Simulation summary

compound & system & theory & remark & result \\
\hline
a-SiO$_{2}$ with an OH site density of 4.1 sites/nm² & MoCl5 adsorbed on a full inhibitor layer of tris(dimethylamino)(methyl)silane (bound by SiMe(NMe2)3 + H* → SiC5H15N2* + C2H7N; 1.4 per nm²), 1.45 nm² slab cell, gas phase at 10 Pa & transition-state theory on HSE06-D3(BJ)//r2SCAN+rVV10 & not checked against measurements; its electronic state is in doubt; one patch of a glass that a learned potential made; the adsorbed precursor is ionized, so this holds only at about one per cell; the slab has a lower form; with estimated vibrations & log10 of the equilibrium fractional coverage by the intact molecule, ignoring reactions (400 °C) -8.1 \\
F_P in free-standing monolayer phosphorene & - & DFT-HSE06 & such sites, shapes and spins missed their lab check & net spin moment (charge 0) 0.0 μB; distance from the F atom to its nearest neighbour, P (charge 0) 1.60 Å; Bader charge of the F atom (charge 0) -0.84 e; net spin moment (charge -1) 1 μB; distance from the F atom to its nearest neighbour, P (charge -1) 1.61 Å; height of the F atom above the sheet's outer atomic plane (charge -1) 0.69 Å \\